DFT results

compound & system & method & remark & quadrupole coupling C_Q of ¹⁷O [MHz] \\
\hline
amorphous InGaZnO4 & O atom (bonded to 1 In and 3 Zn; 3.36 Å from the defect) at an O vacancy (charge +2; the missing O was bonded to 2 In and 2 Zn; nearest metals Zn at 2.2 Å, In at 2.4 Å, In at 2.4 Å, Ga at 3.0 Å and Zn at 3.5 Å) & LAK on r²SCAN geometries & such values missed their lab check; a learned potential made the glass; includes a lasting rearrangement of the glass & 3.82 \\